Calculated properties

BiSb3Te6 (space group Cm), neutral V_Te center (site 2 of 6), relative to the pure elements, supercell of 30 atoms; LDA; ΔEf 1.52 eV
Sn3SSe5, neutral V_Se center (site 1 of 5) in a sheet, relative to the pure elements, supercell of 27 atoms; PBE (remark: doubtful: it includes the strain energy of another functional's geometry); ΔEf 1.23 eV
rocksalt zinc monoxide, neutral V_O center, 32-atom supercell, Zn-rich conditions; AM05 (remark: doubtful: it includes the strain energy of another functional's geometry); ΔEf 1.59 eV
HfW2Ti5C8 (space group C2/m), neutral Ti vacancy (site 3 of 3), 32-atom cell, from the pure elements; r2SCAN; ΔEf 8.24 eV
Ti2CN (space group R-3m), neutral V_N center, relative to the pure elements, supercell of 28 atoms; PBE; ΔEf 2.31 eV
BC2N (space group Pmm2), neutral V_C center (next to 2 B and 2 C), relative to the pure elements, supercell of 32 atoms; r2SCAN (remark: doubtful: it includes the strain energy of another functional's geometry); ΔEf 5.67 eV
ordered Sc0.8In0.2N (space group R-3m), neutral V_N center (site 3 of 3), relative to the pure elements, supercell of 30 atoms; optB88-vdW (remark: doubtful: it includes the strain energy of another functional's geometry); ΔEf 4.75 eV
Pb3HgSeTe3 (space group Amm2), neutral V_Te center (next to 2 Hg and 4 Pb), relative to the pure elements, supercell of 32 atoms; PBE (remark: doubtful: it includes the strain energy of another functional's geometry); ΔEf 1.86 eV
IrPdGe (space group P4/nmm), neutral V_Pd center, relative to the pure elements, supercell of 24 atoms; MACE-MPA-0 (machine-learned potential); ΔEf 0.63 eV
HfZrSi2O8 (space group I-4m2), neutral O vacancy (site 1 of 2), 36-atom cell, from the pure elements; PBE (remark: doubtful); ΔEf 5.65 eV
Hf3Ti2Ga3 (space group P6_3/mcm), neutral Ti_Ga center, relative to the pure elements, supercell of 32 atoms; LDA; ΔEf 1.61 eV
LiFeAs (space group P4/nmm), neutral Fe vacancy, 24-atom cell, from the pure elements; WC (remark: doubtful: it includes the strain energy of another functional's geometry); ΔEf 0.85 eV
TaMoS3Te (space group P3m1), neutral V_Te center, relative to the pure elements, supercell of 24 atoms; r2SCAN+rVV10 (remark: doubtful: it includes the strain energy of another functional's geometry); ΔEf 2.11 eV
Ge5Si9 (space group R3m), neutral Ge vacancy (site 5 of 5), 42-atom cell, Si-rich; PBEsol (remark: doubtful); ΔEf 2.34 eV
SnGeSi4 (space group Imm2), neutral V_Si center (next to 2 Ge and 2 Si), relative to the pure elements, supercell of 30 atoms; PBE; ΔEf 2.87 eV
HfSSe (space group Cm), neutral V_Hf center (next to 3 S and 3 Se), relative to the pure elements, supercell of 27 atoms; r2SCAN (remark: doubtful: it includes the strain energy of another functional's geometry); ΔEf 6.97 eV